Simulation summary

| formula | space group | system | theory | result | observed |
|---|---|---|---|---|---|
| hexagonal Ag2O | P-3m1 | +4.5% biaxial strain in the (0001) plane | DFT (LDA) | lowest zone-center optical phonon frequency (negative if imaginary) 144.5 1/cm | - |
| tetragonal zircon BiVO₄ | I4₁/amd, no. 141 | +1.2% axial strain in the [110] direction | DFT (PBE) | lowest zone-center optical phonon frequency (negative if imaginary) 62.86 1/cm; mean clamped-ion dielectric constant 5.663; n∞ (orientational average) 2.380 | unstrained BiVO4 (phase not stated): refractive index 2.45 (at 670 nm, mean index) |
| HfTiO₄ | P2₁/c, no. 14 | -2% axial strain in the [100] direction | DFT (PBEsol) | lowest zone-center optical phonon frequency (negative if imaginary) -145.0 1/cm | - |
| MoN | P6₃/mmc, no. 194 | -0.8% equibiaxial strain in (0001) | DFT (r2SCAN) | lowest zone-center optical phonon frequency (negative if imaginary) 115.0 1/cm | - |
| C15 NaAu₂ | - | - | DFT (PBE) | lowest zone-center optical phonon frequency (negative if imaginary) 55.50 1/cm | - |
| TiO₂ | P3₂21, no. 154 | in the unit cell of GeO₂ | DFT (PBE) | lowest zone-center optical phonon frequency (negative if imaginary) 114.3 1/cm | - |
| CdCl₂ | Pnnm, no. 58 | - | DFT (PBEsol) | lowest zone-center optical phonon frequency (negative if imaginary) 53.24 1/cm; mean clamped-ion dielectric constant 3.890; n∞ (orientational average) 1.972 | CdCl2 (R-3m): refractive index 1.85 (at 589 nm, middle principal value) |
| Ba₂Ag₂CS | P6̄m2, no. 187 | - | PET-MAD-S 1.6 (machine-learned potential) | lowest zone-center optical phonon frequency (negative if imaginary) -213.1 1/cm | - |
| BaPCl | I4mm | - | PET-OMat-S (machine-learned potential) | lowest zone-center optical phonon frequency (negative if imaginary) -57.53 1/cm | - |
| HfSiC₂ | P6₃mc, no. 186 | - | DFT (PBEsol) | lowest zone-center optical phonon frequency (negative if imaginary) 45.45 1/cm | - |
| OsPAs | Pmn2₁, no. 31 | - | MACE-MPA-0 (machine-learned potential) | lowest zone-center optical phonon frequency (negative if imaginary) 119.5 1/cm | - |
| GaAl₃N₄ | P4̄3m, no. 215 | shear strain of +5.4% between the [001] and [110] directions | CHGNet 0.3.0 (machine-learned potential) | lowest zone-center optical phonon frequency (negative if imaginary) 205.2 1/cm | - |